Simulation summary

crystal  case  theory  remark  result
amorphous indium gallium oxide with an atomic In:Ga ratio of 2:1  O atom (bonded to 2 In and 1 Ga; 3.25 Å from the defect) at an O vacancy (charge +2; the missing O was bonded to 3 In; nearest metals In at 2.3 Å, In at 2.6 Å, Ga at 2.9 Å, In at 3.3 Å and Ga at 3.4 Å)  LAK on r2SCAN geometries  such values missed their lab check; a learned potential made the glass; the sign means little, as η is near 1  ¹⁷O quadrupole coupling constant (C_Q) -4.73 MHz
amorphous gallium zinc oxide with an atomic Ga:Zn ratio of 1:5  O atom (bonded to 4 Zn; 3.90 Å from the defect) at interstitial H (charge -1; as H on metal; nearest metals Zn at 1.6 Å, Zn at 1.7 Å, Zn at 3.1 Å, Zn at 3.5 Å and Ga at 3.5 Å)  DFT (r2SCAN)  such values missed their lab check; a learned potential made the glass; usually not the lowest form at this charge; includes a lasting rearrangement of the glass  ¹⁷O quadrupole coupling constant (C_Q) -2.05 MHz; η (EFG) 0.66
a-InGaZnO₄ obtained at a quenching rate of 3 K ps⁻¹  O atom (bonded to 1 Ga and 2 Zn; 3.06 Å from the defect) at interstitial H (charge -1; as a hydroxyl; nearest metals Ga at 2.4 Å, Ga at 2.4 Å, Zn at 2.6 Å, Ga at 3.2 Å and Ga at 3.3 Å)  DFT (r2SCAN)  such values missed their lab check; a learned potential made the glass; it may ionize in a larger cell; metals trap two of the electrons, and in HSE06 such forms are almost never as stable as charge +1  ¹⁷O quadrupole coupling constant (C_Q) -5.91 MHz; η (EFG) 0.74
amorphous In-Ga-Zn oxide (In:Ga:Zn = 4:1:1)  O atom (bonded to 3 In; 3.71 Å from the defect) at an O vacancy with one H 4.2 Å away (charge -1; as H on metal; the missing O was bonded to 1 In and 2 Ga; the metals nearest to the vacant site are Zn at 1.7 Å, In at 1.8 Å, In at 2.3 Å, In at 2.4 Å and Ga at 3.5 Å)  HSE06 on r2SCAN geometries  such values missed their lab check; a learned potential made the glass; metals trap two of the electrons, and in HSE06 such forms are almost never as stable as charge +1  ¹⁷O quadrupole coupling constant (C_Q) 5.73 MHz
amorphous gallium zinc oxide with an atomic Ga:Zn ratio of 1:1  O atom (bonded to 1 Ga and 2 Zn; 3.23 Å from the defect) at an O vacancy holding one H (charge +1; as H on metal; the missing O was bonded to 2 Ga and 1 Zn; nearest metals Ga at 1.8 Å, Ga at 2.7 Å, Zn at 3.0 Å, Zn at 3.5 Å and Ga at 3.6 Å)  LAK on r2SCAN geometries  such values missed their lab check; a learned potential made the glass  ¹⁷O quadrupole coupling constant (C_Q) 4.55 MHz
amorphous Ga₂O₃  O atom (bonded to 3 Ga; 2.84 Å from the defect) at an O vacancy (charge +2; the missing O was bonded to 3 Ga; nearest metals Ga at 2.2 Å, Ga at 2.5 Å, Ga at 2.5 Å, Ga at 3.0 Å and Ga at 3.6 Å)  DFT (r2SCAN)  such values missed their lab check; a learned potential made the glass  ¹⁷O quadrupole coupling constant (C_Q) 6.56 MHz; η (EFG) 0.40
amorphous In-Zn oxide (In:Zn = 2:1)  O atom (bonded to 3 In and 1 Zn; 2.85 Å from the defect) at an O vacancy holding one H (charge +1; as H on metal; the missing O was bonded to 3 In; nearest metals In at 2.0 Å, In at 2.3 Å, In at 3.4 Å, In at 3.6 Å and In at 3.8 Å)  LAK on r2SCAN geometries  such values missed their lab check; a learned potential made the glass  ¹⁷O quadrupole coupling constant (C_Q) 3.21 MHz
amorphous indium gallium oxide with an atomic In:Ga ratio of 1:2  O atom (bonded to 1 In and 3 Ga; 2.82 Å from the defect) at an O vacancy (charge 0; the missing O was bonded to 2 In and 2 Ga; nearest metals In at 1.8 Å, Ga at 2.1 Å, Ga at 2.1 Å, In at 2.6 Å and Ga at 3.3 Å)  LAK on r2SCAN geometries  such values missed their lab check; a learned potential made the glass  ¹⁷O quadrupole coupling constant (C_Q) -3.53 MHz
amorphous In-Ga-Zn oxide (In:Ga:Zn = 3:1:1)  O atom (bonded to 3 In and 1 Ga at 1.94 to 2.41 Å), defect-free, quenched sample 8  LAK on r2SCAN geometries  such values missed their lab check; a learned potential made the glass; the sign means little, as η is near 1  ¹⁷O quadrupole coupling constant (C_Q) 1.67 MHz
amorphous oxide with a metal composition of In:Ga:Zn = 2:1:3  O atom (bonded to 2 In and 1 Zn at 1.96 to 2.14 Å), quenched sample no. 3, free of defects  LAK on r2SCAN geometries  such values missed their lab check; a learned potential made the glass  ¹⁷O quadrupole coupling constant (C_Q) -3.45 MHz
amorphous oxide with a metal composition of In:Ga:Zn = 2:1:2  O atom (bonded to 1 In, 2 Ga and 1 Zn; 2.82 Å from the defect) at an O vacancy (charge +2; the missing O was bonded to 2 In and 1 Zn; nearest metals In at 2.3 Å, Zn at 2.6 Å, Zn at 2.8 Å, In at 2.9 Å and Zn at 3.2 Å)  LAK on r2SCAN geometries  such values missed their lab check; a learned potential made the glass  ¹⁷O quadrupole coupling constant (C_Q) 1.88 MHz
amorphous oxide with a metal composition of In:Ga:Zn = 5:1:3  O atom (bonded to 4 In; 3.38 Å from the defect) at an O vacancy (charge +2; the missing O was bonded to 2 In and 1 Ga; nearest metals In at 1.4 Å, In at 2.5 Å, Zn at 2.9 Å, Ga at 3.0 Å and Zn at 3.3 Å)  LAK on r2SCAN geometries  such values missed their lab check; a learned potential made the glass; includes a lasting rearrangement of the glass; the sign means little, as η is near 1  ¹⁷O quadrupole coupling constant (C_Q) -0.89 MHz
amorphous indium zinc oxide with an atomic In:Zn ratio of 1:2  O atom (bonded to 2 In and 2 Zn; 3.30 Å from the defect) at an O vacancy (charge +2; the missing O was bonded to 1 In and 3 Zn; nearest metals Zn at 2.0 Å, Zn at 2.1 Å, Zn at 2.5 Å, In at 2.8 Å and In at 2.9 Å)  DFT (r2SCAN)  such values missed their lab check; a learned potential made the glass; includes a lasting rearrangement of the glass  ¹⁷O quadrupole coupling constant (C_Q) -4.02 MHz; η (EFG) 0.54
amorphous Ga-Zn oxide (Ga:Zn = 5:1)  O atom (bonded to 3 Ga; 2.66 Å from the defect) at an O vacancy holding one H (charge +1; as H on metal; the missing O was bonded to 3 Ga; nearest metals Ga at 1.9 Å, Ga at 2.0 Å, Ga at 2.3 Å, Ga at 3.4 Å and Ga at 3.4 Å)  DFT (r2SCAN)  such values missed their lab check; a learned potential made the glass  ¹⁷O quadrupole coupling constant (C_Q) 5.50 MHz; η (EFG) 0.18
amorphous indium gallium oxide with an atomic In:Ga ratio of 1:5  O atom (bonded to 3 Ga; 3.42 Å from the defect) at an O vacancy holding one H (charge -1; as H on metal; the missing O was bonded to 3 Ga; nearest metals Ga at 1.7 Å, Ga at 1.8 Å, Ga at 2.2 Å, In at 3.2 Å and Ga at 3.4 Å)  HSE06 on r2SCAN geometries  such values missed their lab check; a learned potential made the glass; metals trap two of the electrons, and in HSE06 such forms are almost never as stable as charge +1  ¹⁷O quadrupole coupling constant (C_Q) 5.17 MHz
amorphous gallium zinc oxide with an atomic Ga:Zn ratio of 1:2  O atom (bonded to 2 Ga and 1 Zn; 2.52 Å from the defect) at an O vacancy (charge +2; the missing O was bonded to 1 Ga and 2 Zn; nearest metals Zn at 2.1 Å, Zn at 2.1 Å, Ga at 2.5 Å, Zn at 2.9 Å and Zn at 3.3 Å)  HSE06 on r2SCAN geometries  such values missed their lab check; a learned potential made the glass; includes a lasting rearrangement of the glass  ¹⁷O quadrupole coupling constant (C_Q) 6.04 MHz